- COOH adsorbed on Ru(0001) already carrying 5.9 CH$_3$ adsorbates per square nanometre, A = 1.02 nm²: r²SCAN+rVV10//rev-vdW-DF2 (remark: the same calculation in rev-vdW-DF2 missed its lab check on clean surfaces) energy of formation from H$_2$O(g), CH$_4$(g) and H$_2$(g) 1.15 eV, change in adsorbate binding energy from the clean surface (positive = weakened, negative = strengthened) 0.05 eV
- amorphous mixed oxide of indium, gallium and zinc in the atomic proportions 2:1:1, O atom (bonded to 3 In and 1 Ga; 3.16 Å from the defect) at interstitial H (charge -1; as H on metal; nearest metals In at 1.8 Å, In at 1.9 Å, Zn at 2.7 Å, Zn at 3.0 Å and In at 3.2 Å): HSE06 on r²SCAN geometries (remark: such values missed their lab check; a learned potential made the glass; usually not the lowest form at this charge) C_Q (e²qQ/h) of ¹⁷O 4.21 MHz
- clean Ir(111), ordered monolayer of the thiol C11H25NS (R-SH → RS* + ½ H2, R = 11-aminoundecyl), grafting density 5.24 molecules/nm², 1 per simulation cell: optB88-vdW on rev-vdW-DF2 geometries (remark: this kind of calculation missed its lab check; such changes were mostly too negative; noisy by about 0.05 eV) ΔWF upon coating -2.61 eV
- aqueous cleavage of the Si-C bond of SiF3-CH=CH2 (a cluster model of a low-k film, as made or after a plasma) by F⁻, explicit solvation by 3 further H2O, 1 mol dm⁻³ etchant, associative mechanism as an alternative to the lowest route found: ωB97M-V/C-PCM//B3LYP-D4 (remark: this method missed its lab check; rough, as a constrained structure stands in for a saddle) ΔG‡ at 25 °C (maximum rise in G from the reactants or any prior minimum) 118.1 kJ mol⁻¹
- reactant-complex minimum on the gas-phase potential energy surface for the protolysis TaI₅ + (CH₃)₂NNH₂ → Ta(CH₃N(CH₃)NH)I4 + HI, multiplicity: singlet: PBE0-D3(BJ)//ωB97X-D3(BJ) (remark: not checked against measurements) ΔH(298 K) relative to separated reactants -102.4 kJ mol⁻¹
- AlH(CH$_3$)$_2$ + PH$_3$ → Al(CH$_3$)$_2$(PH$_2$) + H$_2$ (gas-phase protonolysis): ωB97X-D3(BJ) entropy of reaction at 298 K and 1 bar -19.4 J/(mol K), ΔZPE of reaction -7.7 kJ mol⁻¹
- non-crystalline HfO$_2$ carrying 6.7 OH per nm² of surface, Cl atom (bonded to Nb; Cl-Nb 2.31 Å) of intact adsorbed NbCl5, adsorbed at an areal density of 0.84/nm²: PBEsol ΔSCF on r²SCAN+rVV10 geometries (remark: not checked against measurements; one small patch, and a learned potential made the glass; a bond of the surface opens) core-level Cl 2p3/2 binding-energy shift relative to Cl bonded to Nb in gaseous NbCl$_5$, a mean over 5 such atoms -2.27 eV
- zinc blende AlN with Zn on 4.17% of the cation sites and O on 4.17% of the anion sites, stress-free, one quasi-random Al46Zn2N46O2 cell: PBEsol (remark: not checked against measurements) unit-cell parameter a 4.383 Å
- anatase TiO$_2$:La,Sb (1 La and 1 Sb at Ti sites, 16-formula-unit cell), most stable configuration found, fully relaxed cell, P1 symmetry: DD-PBE0 on r²SCAN+rVV10 geometries (remark: not checked against measurements; functionals give different space groups) theoretical band gap 3.6 eV
- amorphous InGaO_x (In/Ga = 1/2), O atom (bonded to 3 In and 1 Ga; 3.05 Å from the defect) at interstitial H (charge +1; as a hydroxyl; nearest metals In at 2.5 Å, In at 2.5 Å, In at 2.7 Å, Ga at 2.7 Å and Ga at 2.7 Å): LAK on r²SCAN geometries (remark: such values missed their lab check; a learned potential made the glass) C_Q (e²qQ/h) of ¹⁷O -2.42 MHz
- clean Cu(111), surface Cu atom (bonded to 9 Cu, and to Cu of the adsorbate; level with the adsorbate-free surface's top heavy atom; one of 3 alike) beside the adsorbed product of the step Cu(acac)2 → Cu(acac)* + acac*, adsorbed at an areal density of 1.14/nm²: RPBE ΔSCF on r²SCAN+rVV10 geometries (remark: its lab check passed, but had no case like this; the product may have lower forms) BE(Cu 2p3/2) relative to the Fermi edge with single-line experimental calibration 932.63 eV, binding energy offset of the copper 2p3/2 photoemission peak from the substrate's own peak -0.18 eV
- thermal ALD of ZrAl3 on Al-terminated D023-ZrAl3(110) from ZrF4, then AlCl3, then H2, doses: 10 Pa for 2 s then 100 Pa for 10 s then 100 Pa for 10 s, with 5 s purges: a mean-field microkinetic model on rev-vdW-DF2 (worse than guessing on published processes) (remark: this model missed its lab check; etching; that may be false, as this functional puts deposition too far uphill) net Al loading per cycle at T = 300 °C -0.58 atoms/nm², net Zr loading per cycle at T = 300 °C -0.19 atoms/nm²
- monoclinic ZrO$_2$, C in an interstitial position (C$_{i}$), N↑ − N↓ equivalent to 1 μB at q = -1 and 0 μB at q = -2, higher-lying local minimum at q = -1: HISS (remark: one charge is never the lowest (negative U); the host also self-traps holes; such barriers missed their lab check, and real ones can be far lower) E$_b$ (Marcus), hole capture, q = -2 1.52 eV
- bare β-Ga2O3(010), ordered monolayer of the phosphonic acid C18H39O3P (R-PO(OH)2 → RPO3H* + H*, R = octadecyl, H* on a surface anion), 1.46 molecules per nm², 1 per cell: r²SCAN+rVV10 on rev-vdW-DF2 geometries (remark: this kind of calculation missed its lab check; such changes were mostly too negative; protons moved, so the layer isn't quite the equation's product) coating-induced work function change Δφ from the vacuum level shift under flat-band conditions -0.34 eV
- reaction Rh(Me-amd)(CO)2* → Rh(CO)2* + Me-amd* on Rh(111) precovered with 5.1 C2H5 per nm², 1.57 nm² cell, Me-amd: N,N'-dimethylacetamidinate: harmonic transition-state theory on RPBE//rev-vdW-DF2 (remark: a ligand is bound by another atom than usual; no saddle, and the path may rise further; may be too fast, as any rise to the separated fragments isn't counted; the reactant is unbound in this method, so this means little) log10(k$_f$/s⁻¹) at 200 °C -10.4, log10(k$_f$/s⁻¹) at 300 °C -6.6, log10(k$_f$/s⁻¹) at 400 °C -3.9
- O interstitial in the interfacial region of Al$_2$O$_3$ on As-terminated (001) In$_{0.5}$Ga$_{0.5}$As, 0.4 Å into the In0.5Ga0.5As from interface 1, the upper As-terminated (001) face of In0.5Ga0.5As against Al2O3, bonded to 3 Al at charge 0, bonded to 3 Al at charge -2: HSE06 (remark: one site in one model; shallow levels aren't counted; the defect moves or rebonds away from this site; its depth differs with its charge) stable charge state at the VBM of In$_{0.5}$Ga$_{0.5}$As -1 e, most stable defect charge when the Fermi energy is at the bottom of the In$_{0.5}$Ga$_{0.5}$As conduction band -2 e